Computed values

Compound	System	Functional	Remark	Result
TaH3Cp adsorbed on N-terminated ε-TaN(10-11)	-	r2SCAN+rVV10//rev-vdW-DF2	the same calculation in rev-vdW-DF2 missed its lab check	formation energy (against Ta(s), CH4(g) and H2(g)) 1.97 eV
O interstitial in amorphous In-Ga-O (In:Ga = 1:5)	at a site where it rests at charge 0 as a peroxide ion, with O bonded to Ga at 1.94 Å, Ga at 1.95 Å, and O bonded to Ga at 1.94 Å, Fermi level at the conduction band minimum, against ½O2	HSE06	a learned potential made the glass; not checked against measurements, and a related check on crystals missed; one site in one model; includes a lasting rearrangement of the glass	formation energy (charge -2) -1.34 eV
one F atom replacing one O atom in amorphous Ga-Zn oxide (Ga:Zn atomic ratio 1:1)	O site originally coordinated by Ga (1.80 Å) and two Zn (1.85, 1.96 Å), E_F at the CBM, referenced to ½F2 and ½O2	HISS	a learned potential made the glass; not checked against measurements; one site in one model; the ion has left its site, so it's more like an interstitial near a neutral vacancy	formation energy (charge -1) -0.13 eV
SiHCl adsorbate on a Sc/Si-terminated ScSi(010) slab (bulk axes c < a < b)	-	r2SCAN+rVV10//rev-vdW-DF2	the same calculation in rev-vdW-DF2 missed its lab check; some starts fell apart, so it may be short-lived	formation energy (against SiH4(g), HCl(g) and H2(g)) -1.70 eV